Computed values

| Formula | Case | Functional | Remark | Result |
|---|---|---|---|---|
| reaction HCOOH* → HCO* + OH* on Ru(0001) precovered with 2.9 tmm per nm² | 1.02 nm² cell, tmm: trimethylenemethane | harmonic transition-state theory on rev-vdW-DF2 | this method missed its lab check on clean surfaces' barriers | log10 of the forward rate constant in s⁻¹ (200 °C) 11.1; log10 of the forward rate constant in s⁻¹ (300 °C) 11.5; log10 of the forward rate constant in s⁻¹ (400 °C) 11.7 |
| the reaction Ir(EtCp)(chd)* → Ir(cyclo[C(CHCH3)CHCHCHCH])(chd)* + H* on Ir(211) | chd: 1,3-cyclohexadiene | harmonic transition-state theory on r2SCAN+rVV10//rev-vdW-DF2 | the same calculation in rev-vdW-DF2 missed its lab check on barriers; an adsorbate's ring lies on the surface, and has nearly left its metal; the saddle is mainly another motion than the bond's breaking | log10 of the forward rate constant in s⁻¹ (200 °C) 9.9; log10 of the forward rate constant in s⁻¹ (300 °C) 10.3; log10 of the forward rate constant in s⁻¹ (400 °C) 10.6; log10 of the backward rate constant in s⁻¹ (300 °C, per site at unit coverages) -2.1 |
| dissociation of adsorbed CH3CHCH2 into CH3CHCH* and H* on Al-terminated NiAl(100) | - | harmonic transition-state theory on rev-vdW-DF2 | this method missed its lab check on barriers | log10 of the forward rate constant in s⁻¹ (200 °C) 1.9; log10 of the forward rate constant in s⁻¹ (300 °C) 3.9; log10 of the forward rate constant in s⁻¹ (400 °C) 5.3; log10 of the backward rate constant in s⁻¹ (300 °C, per site at unit coverages) 3.9; log10 of the reaction probability per collision from the gas (300 °C) 0.0 |
| the reaction MoO2I2* → MoO2I* + I* on Mo(321) precovered with 7.2 CH3 per nm² | 1.11 nm² cell | harmonic transition-state theory on RPBE//rev-vdW-DF2 | the layer rearranges into a higher form than its reference, and a lower one may exist; the search may have missed a lower arrangement of the layer; no saddle, and the path may rise further; may be too fast, as any rise to the separated fragments isn't counted | log10 of the forward rate constant in s⁻¹ (200 °C) 3.8; log10 of the forward rate constant in s⁻¹ (300 °C) 5.3; log10 of the forward rate constant in s⁻¹ (400 °C) 6.4; log10 of the reaction probability per collision from the gas (300 °C, if the layer doesn't block it) -6.6 |